DFT results

[RPBE//PBE0-D3(BJ)] gas-phase reaction Sc(MeCp)3 → Sc(cyclo[C(CH2)CHCHCHCH])(MeCp) + cyclo[C(CH3)CHCH2CHCH] (remark: not checked against measurements): ΔH_298K of reaction = 111.1 kJ mol⁻¹
[PBE0-D3(BJ)//ωB97X-D3(BJ)] gas-phase abstraction Si(CH3)3(N(CH3)2) + H → Si(CH3)3(N(CH2)(CH3)) + H2: 298 K reaction enthalpy = -50.6 kJ mol⁻¹
[CCSD(T)//PBE0-D3(BJ)] the gas-phase reaction Rh(hfac)(CO)2 + H2 → RhH(CO)2 + Hhfac, hfac: hexafluoroacetylacetonato (remark: not checked against measurements): ΔH_298K for the reaction = 169.2 kJ mol⁻¹
[PW6B95-D3(BJ)//ωB97X-D3(BJ)] gas-phase silylation reaction HfF₄ + Si₂H₆ → Hf(SiH₃)F₃ + SiH₃F (remark: not checked against measurements): 298 K reaction enthalpy = 92.0 kJ mol⁻¹
[PW6B95-D3(BJ)//ωB97X-D3(BJ)] AlH(CH₃)₂ + SiH₂ → AlH(SiH₂CH₃)(CH₃) (insertion, gas phase): 298 K reaction enthalpy = -223.9 kJ mol⁻¹
[rev-vdW-DF2//PBE0-D3(BJ)] gas-phase reaction cyclo[C(O)CH2CHCHCHCHCHCH] → cyclo[C(O)CHCHCHCHCHCHCH] + H (remark: a species has a lower, rearranged form): ΔH_298K of reaction = 350.2 kJ mol⁻¹
[CCSD(T)//PBE0-D3(BJ)] the gas-phase reaction Pt(CH3)3Cp → Pt(CH3)2 + cyclo[CH(CH3)CHCHCHCH] (remark: not checked against measurements): ΔH_298K of reaction = 145.3 kJ mol⁻¹
[ωB97M-V//PBE0-D3(BJ)] the gas-phase reaction SiCl3F → SiCl2F + Cl: ΔH_298K of reaction = 475.1 kJ mol⁻¹
[ωB97M(2)//PBE0-D3(BJ)] gas-phase reaction PhMe → cyclo[C(CH2)CHCHCHCHCH] + H: ΔH_298K of reaction = 379.8 kJ mol⁻¹
[ωB97M(2)//PBE0-D3(BJ)] gas-phase reaction BiH2(OEt) → BiH + EtOH (remark: not checked against measurements; spin-orbit coupling is treated only roughly): ΔH_298K for the reaction = 6.8 kJ mol⁻¹
[ωB97M-V//PBE0-D3(BJ)] gas-phase reaction SiMe2(OMe)2 → SiHMe2(OMe) + HCHO (remark: not checked against measurements): ΔH_298K for the reaction = 205.9 kJ mol⁻¹, free energy change ΔG for the reaction at 298 K, 1 bar = 158 kJ mol⁻¹, free energy change ΔG for the reaction at 500 K, 1 bar = 123 kJ mol⁻¹, free energy change ΔG for the reaction at 700 K, 1 bar = 89 kJ mol⁻¹
[PBE0-D3(BJ)] gas-phase reaction Se(SiMe3)2 + H2O → Se(SiMe3)(OH) + SiHMe3 (remark: not checked against measurements): ΔH_298K for the reaction = 198.1 kJ mol⁻¹, entropy change of the reaction at 298 K and 1 bar = 38 J/(mol K)